Calculated properties

TASK predicts that Ce5Zr3O16 (No. 21) has a calculated E_g,dir^TASK − E_g,fund^TASK of 0.02 eV.
TASK predicts that HfSeS (P3m1) has a calculated E_g,dir^TASK − E_g,fund^TASK of 0.88 eV.
TASK predicts that BaZn2O3 (Cmc21) has a calculated E_g,dir^TASK − E_g,fund^TASK of 0.00 eV.
TASK gives Ag2ZnSiS4 (Pc) a calculated E_g,dir^TASK − E_g,fund^TASK of 0.11 eV.
TASK gives Ca2MgAs2 (No. 36) a calculated E_g,dir^TASK − E_g,fund^TASK of 0.22 eV.
TASK gives strontium orthostannate (No. 64) a calculated E_g,dir^TASK − E_g,fund^TASK of 0.08 eV.
TASK gives InAl2P3 (No. 9) a calculated E_g,dir^TASK − E_g,fund^TASK of 0.20 eV.
TASK gives Be2SeS (No. 115) a calculated E_g,dir^TASK − E_g,fund^TASK of 0.29 eV.
TASK predicts that CdZn3Se4 (No. 121) has a calculated E_g,dir^TASK − E_g,fund^TASK of 0.00 eV.
TASK predicts that lithium arsenate (No. 31) has a calculated E_g,dir^TASK − E_g,fund^TASK of 0.11 eV.
TASK gives ordered chalcopyrite zinc tin phosphide a calculated E_g,dir^TASK − E_g,fund^TASK of 0.00 eV.
TASK gives CsGaS2-mC16 a calculated E_g,dir^TASK − E_g,fund^TASK of 0.03 eV.
TASK gives fluorosulfuryl azide (No. 19) a calculated E_g,dir^TASK − E_g,fund^TASK of 0.03 eV.
TASK predicts that ScGaO3 (No. 185) has a calculated E_g,dir^TASK − E_g,fund^TASK of 0.07 eV.
TASK predicts that CuHg2AlS4 (No. 82) has a calculated E_g,dir^TASK − E_g,fund^TASK of 0.00 eV.
TASK predicts that GaAlTe3 (Cc) has a calculated E_g,dir^TASK − E_g,fund^TASK of 0.36 eV.